DFT results

crystal, system, functional, remark, result
bare TiN(100) slab, "reaction [C7H8N]* + MoCl5 → Cl* + [C7H8N]MoCl4* at a full inhibitor layer of p-toluidine (bound by toluidine → C7H8N* + ½ H2; 5.6 per nm²), less one molecule per cell,, cell footprint 1.78 nm², gas pressure set to 10 Pa", transition-state theory on optB88-vdW//r2SCAN+rVV10, "not checked against measurements; each molecule is taken to wait as the bound ion; from a constrained structure, not a true saddle; the adsorbed precursor is ionized, so this holds only at about one per cell; the top may be a constrained point on the way into the layer; the top of the way in, as none of the reaction's own was located; with estimated vibrations", "Arrhenius activation energy of the reaction from the adsorbed state (400 °C) 2.16 eV; log10 of the rate constant of the reaction from the adsorbed state in s⁻¹ (400 °C) -5.0; log10 of the forward rate per site in s⁻¹, ignoring the reverse reaction (400 °C) -8.7"
amorphous HfO2 surface model with OH at 6.7 nm⁻² and a bound Mo(CO)5 species produced from Mo(CO)6 with loss of CO, "reaction Mo(CO)5* + H2 → Mo(CO)4(H2)* + CO, cell footprint 1.19 nm², gas pressure set to 10 Pa", transition-state theory on optB88-vdW//r2SCAN+rVV10, not checked against measurements; one patch of a glass that a learned potential made; the ligand could probably leave far faster unaided, Arrhenius activation energy of the reaction from the adsorbed state (250 °C) 1.20 eV; log10 of the rate constant of the reaction from the adsorbed state in s⁻¹ (250 °C) 3.9; log10 of the reverse rate constant in s⁻¹ (250 °C) 12.0; log10 of the reaction probability per collision (250 °C) -9.9
bare ruthenium(0001), "reaction HfCp(NMe2)3 → C11H22HfN3* + H* (by C-H scission; HfCp(NMe2)3 = (cyclopentadienyl)tris(dimethylamido)hafnium) at a full inhibitor layer of butyl(dimethylamino)dimethylsilane (bound by SiMe2(nBu)(NMe2) → SiC8H20N* + ½ H2; 1.9 per nm²), cell footprint 1.57 nm², gas pressure set to 10 Pa", transition-state theory on optB88-vdW//r2SCAN+rVV10, "not checked against measurements; the inhibitors move aside, over an unknown barrier; with estimated vibrations", Arrhenius activation energy of the reaction from the adsorbed state (250 °C) 1.15 eV; log10 of the rate constant of the reaction from the adsorbed state in s⁻¹ (250 °C) -2.7; log10 of the reaction probability per collision (250 °C) -13.0
bare tungsten(110), "reaction [C8H17S]* + Mo(CO)6 → [C8H17S]Mo(CO)5* + CO at a full inhibitor layer of 1-octanethiol (bound by OctSH → C8H17S* + ½ H2; 6.1 per nm²), cell footprint 1.48 nm², gas pressure set to 10 Pa", transition-state theory on r2SCAN+rVV10, "not checked against measurements; from a constrained structure, not a true saddle; with estimated vibrations", Arrhenius activation energy of the reaction from the adsorbed state (250 °C) 4.03 eV; log10 of the prefactor of the reaction from the adsorbed state in s⁻¹ (250 °C) 10.0; log10 of the rate constant of the reaction from the adsorbed state in s⁻¹ (250 °C) -28.8; log10 of the reaction probability per collision (250 °C) -43.4